Compound & Space group & System & Functional & Remark & ²⁷Al quadrupolar coupling constant [MHz] & Integrated spin magnetization in the atom's Voronoi volume [electrons] \\
\hline
wurtzite AlN & P63mc & Y on Al's site next to Y on Al's site, charge -1, spin 1/2, about Cs symmetry, nucleus: Al with 4 N at 1.87 to 1.90 Å, 5.33 Å from the atom with the most spin & PBEsol on HSE06 geometries & - & 2.14 & 0.010 \\
alpha-Al2O3 & R-3c & C on Al's site next to Zr on Al's site, charge +1, spin 1/2, about C3 symmetry, nucleus: Al with 6 O at 1.82 to 2.14 Å, 3.19 Å from the atom with the most spin, mean of 3 alike & PBEsol on HSE06 geometries & this charge is never the stable one & 5.10 & 0.007 \\